Task: estimate the DFT (PBEsol) result for rock-salt AgBr in Fm3̄m, #225.
Answer: highest Gamma-point phonon wavenumber of the calculated cell 87.32 cm-1

Task: estimate the hybrid DFT (HSE06) result for cubic NaNbO₃ in Pm3̄m, #221.
Answer: formation enthalpy -2.62 eV per atom
In experiments on NaNbO3 (rhombic, Pbcm), the formation enthalpy is -1325 kJ/mol, or -2.747 eV/atom (298 K).

Task: estimate the PET-OMat-S (machine-learned potential) result for orthorhombic Ag₂SiSTe₂ in Cmc2₁, #36.
Answer: average volume per atom 27.5 Å^3/atom

Task: estimate the DFT (PBEsol) result for tetragonal MnCoFe₂ in P4/mmm, #123 (1 + 1 superlattice).
Answer: average volume per atom 10.8 Å^3/atom